At the r²SCAN+rVV10 level, Zn3TeS2 [Cmc21, #36] shows an average volume per atom of 22.0 A^3/atom.